| crystal | space group | functional | heat of formation [eV per atom] |
|---|---|---|---|
| SnGe₂O₆ | C2/c, no. 15 | PBEsol | -1.64 |